Calculated properties

melt-quenched amorphous Ge33Te16Se51
functional: r²SCAN with HSE06's shift
remark: a learned potential made the glass; this method failed a lab check: Tauc gap, between like materials
computed Tauc bandgap Eg: 1.12 eV

amorphous Ge45S33Te22
functional: r²SCAN with HSE06's shift
remark: a learned potential made the glass; this method failed a lab check: Tauc gap, between like materials
computed Tauc bandgap Eg: 0.788 eV